## CCCHCHO* on Cu(111)
r²SCAN+rVV10//rev-vdW-DF2 results
remark: the same calculation in rev-vdW-DF2 missed its lab check
E$_{f}$ [CH$_{4}$(g)/H$_{2}$O(g)/H$_{2}$(g) reference]: 6.87 eV

## Mo(CH$_{2}$CHCH$_{2}$)$_{2}$* on Mo(110)
optB88-vdW//rev-vdW-DF2 results
remark: the same calculation in rev-vdW-DF2 missed its lab check
formation energy, ΔE$_{form}$, using solid Mo, CH$_{4}$ gas and H$_{2}$ gas as references: 3.39 eV

## Ru(CH2CHCCH2)(PhEt) adsorbed on Ru(10-15), PhEt: ethylbenzene
r²SCAN+rVV10//rev-vdW-DF2 results
remark: the same calculation in rev-vdW-DF2 missed its lab check; some starts fell apart, so it may be short-lived
formation energy, ΔE$_{form}$, using solid Ru, CH$_{4}$ gas and H$_{2}$ gas as references: 8.67 eV

## SiH$_{3}$SiH$_{2}$SiH$_{2}$ adsorbate on IrSi(011) with Si termination, indexed with axes b < a < c
optB88-vdW//rev-vdW-DF2 results
remark: the same calculation in rev-vdW-DF2 missed its lab check; an adsorbate has partly split; some starts fell apart, so it may be short-lived
formation energy relative to SiH$_{4}$(g) and H$_{2}$(g): -2.00 eV

## substitutional N on the O site in amorphous In-Ga-O (In:Ga = 3:1), on a threefold O site with Ga (1.84, 1.88 Å) and In (2.18 Å) neighbors in the defect-free host, Fermi energy at the conduction band edge, with respect to ½N$_{2}$ and ½O$_{2}$
r2SCAN results
remark: a learned potential made the glass; not checked against measurements, and a related check on crystals missed; one site in one model
formation energy in charge state +1: 4.97 eV
formation energy in charge state -1: 4.33 eV

## Mo(OH) adsorbed on Si-terminated tetragonal MoSi2(112)
RPBE//rev-vdW-DF2 results
remark: the same calculation in rev-vdW-DF2 missed its lab check
formation energy, ΔE$_{form}$, using solid Mo, H$_{2}$O gas and H$_{2}$ gas as references: -0.79 eV

## Al(N(CH3)2)Br adsorbed on Al-terminated γ-TiAl(110)
rev-vdW-DF2 results
remark: this method missed its lab check
formation energy referenced to solid Al and gas-phase HBr, CH$_{4}$, NH$_{3}$ and H$_{2}$: -1.50 eV

## H interstitial near the interfaces of HfO$_{2}$ on SiO$_{2}$ on Si(001), 1.6 Å into the amorphous SiO2 from interface 1, the upper (001) face of Si against SiO2, bonded to 1 Si at charge +1, bonded to 1 Si at charge -1, Fermi level at the VBM of Si, against H2 molecules
HISS results
remark: one site in one model; probably a metastable form; not checked against measurements
defect formation energy in charge state 0: 2.40 eV

## N on O's site in amorphous InGaZnO4 of low density (5.53 g/cm³), at an O site originally bonded to Ga at 1.90 Å, In at 2.25 Å, In at 2.25 Å, In at 2.32 Å, Fermi level at the conduction band minimum, against ½N2 and ½O2
r2SCAN results
remark: a learned potential made the glass; not checked against measurements, and a related check on crystals missed; a single hole may be bound too weakly; one site in one model
formation energy in charge state 0: 4.77 eV

## atomic Rh adsorbed on Rh(111)
RPBE//rev-vdW-DF2 results
remark: the same calculation in rev-vdW-DF2 missed its lab check
formation energy with respect to Rh(s): 1.36 eV

## surface-bound C$_{2}$H$_{5}$ on silicon-terminated C54-TiSi$_{2}$(111)
RPBE//rev-vdW-DF2 results
remark: the same calculation in rev-vdW-DF2 missed its lab check
formation energy relative to CH$_{4}$(g) and H$_{2}$(g): 1.53 eV

## oxygen interstitial (O_i) in amorphous In-Zn oxide with In:Zn = 2:1, at a site where it rests at charge 0 as a peroxide ion, with O bonded to Zn at 2.03 Å, In at 2.18 Å, Zn at 2.44 Å, and O bonded to Zn at 2.09 Å, In at 2.28 Å, In at 2.56 Å, Fermi level at the conduction band minimum, against ½O2
HSE06 results
remark: a learned potential made the glass; not checked against measurements, and a related check on crystals missed; one site in one model
formation energy in charge state 0: 0.66 eV
formation energy in charge state -2: -0.01 eV

## cyclo[CH2CH2CH2CHCHCH] adsorbed on Ir(211)
optB88-vdW//rev-vdW-DF2 results
remark: the same calculation in rev-vdW-DF2 missed its lab check
formation energy relative to CH$_{4}$(g) and H$_{2}$(g): 2.98 eV

## chlorine interstitial (Cl_i) in amorphous In-Ga oxide with In:Ga = 1:5, at a site hosting a chloride anion at q = -1, Cl coordinated to In (2.54 Å) and Ga (2.66 Å), E$_{F}$ = E$_{C}$, ½Cl$_{2}$ reference
HSE06 (relaxed in HSE06) results
remark: a learned potential made the glass; not checked against measurements; one site in one model
formation energy in charge state -1: -0.69 eV

## an O vacancy near the interface of amorphous Al2O3 on amorphous SiO2, 0.5 Å into the amorphous SiO2 from interface 1, at a site bonded to 1 Al + 1 Si, Fermi level at the VBM of amorphous Al2O3, against O2 molecules
r2SCAN results
remark: one site in one model; not checked against measurements
defect formation energy in charge state +2: 3.07 eV
defect formation energy in charge state +1: 4.70 eV
defect formation energy in charge state 0: 5.40 eV

## N on O's site in amorphous In-Ga-Zn oxide (In:Ga:Zn = 2:1:2), at an O site originally bonded to Zn at 1.88 Å, Ga at 2.07 Å, In at 2.16 Å, In at 2.34 Å, Fermi level at the conduction band minimum, against ½N2 and ½O2
HISS results
remark: a learned potential made the glass; not checked against measurements, and a related check on crystals missed; a single hole may be bound too weakly; one site in one model
formation energy in charge state 0: 4.73 eV

## Ru(CH3C(O)CC(CH3)O)(acac) adsorbed on Al-terminated RuAl(100), acac: acetylacetonate
rev-vdW-DF2 results
remark: this method missed its lab check
formation energy relative to Ru(s), CH$_{4}$(g), H$_{2}$O(g) and H$_{2}$(g): 6.53 eV

## interstitial O near the interface of SiO2 on Si(001) under 1.5% biaxial compression, 6.0 Å into the amorphous SiO2 from interface 1, bonded to 2 Si at charge 0, bonded to 2 Si at charge -2, Fermi level at the VBM of Si, against O2 molecules
r2SCAN results
remark: one site in one model; the defect moves or rebonds away from this site; not checked against measurements
defect formation energy in charge state 0: 1.13 eV

## SiF2N(CH3)2 adsorbed on Si-terminated TaSi2(10-12)
RPBE//rev-vdW-DF2 results
remark: the same calculation in rev-vdW-DF2 missed its lab check
formation energy w.r.t. CH$_{4}$(g), NH$_{3}$(g), SiH$_{4}$(g), HF(g) and H$_{2}$(g): -0.92 eV

## chain-C6 adsorbed on Al-terminated Al3Ti(110), chain-C6: a chain of bare carbon atoms
optB88-vdW//rev-vdW-DF2 results
remark: the same calculation in rev-vdW-DF2 missed its lab check
formation energy relative to CH$_{4}$(g) and H$_{2}$(g): 9.92 eV

## F at an interstitial site in amorphous In-Ga-Zn oxide (In:Ga:Zn = 1:4:1 at. ratio), site where it relaxes to a fluoride ion in charge state -1, F coordinated to two In atoms at 2.19 and 2.21 Å, E$_{F}$ at the CBM, relative to ½F$_{2}$
HSE06 (relaxed in HSE06) results
remark: a learned potential made the glass; not checked against measurements; one site in one model
formation energy in charge state -1: -3.73 eV

## Rh(C2H4)(PF3)2 adsorbed on Al/Rh-terminated RhAl(110)
optB88-vdW//rev-vdW-DF2 results
remark: the same calculation in rev-vdW-DF2 missed its lab check
formation energy referenced to solid Rh and gas-phase CH$_{4}$, HF, PH$_{3}$ and H$_{2}$: -3.89 eV

## an N vacancy near the interface of SiO2 on the polar faces of GaN, 3.9 Å into the GaN from interface 1, the Ga face, (0001), of GaN against SiO2, at a site bonded to 4 Ga, Fermi level at the VBM of GaN, against N2 molecules
HISS results
remark: one site in one model; not checked against measurements
defect formation energy in charge state +2: 0.20 eV
defect formation energy in charge state +1: 1.06 eV
defect formation energy in charge state 0: 4.47 eV
defect formation energy in charge state -1: 7.87 eV

## Cu(cyclo[CCH2CH2CHCHCH2CH2CH])(hfac) adsorbed on Al-terminated θ-CuAl2(001), hfac: hexafluoroacetylacetonate
rev-vdW-DF2 results
remark: this method missed its lab check; the surface itself rearranges
formation energy referenced to solid Cu and gas-phase CH$_{4}$, H$_{2}$O, HF and H$_{2}$: 14.61 eV